DFT results

When O_As-Si_Ga in GaAs (charge -1, spin 1/2, about Cs symmetry, nucleus: As with 4 Ga at 2.43 to 2.53 Å, 2.53 Å from the atom with the most spin, mean of 2 alike) is calculated with DD-PBE0 on HSE06 geometries (remark: this charge is never the stable one), the eQV_zz/h at the ⁷⁵As nucleus is -37.8 MHz and the ∫(ρ↑ − ρ↓) dV over the atom's Voronoi cell is 0.040 electrons.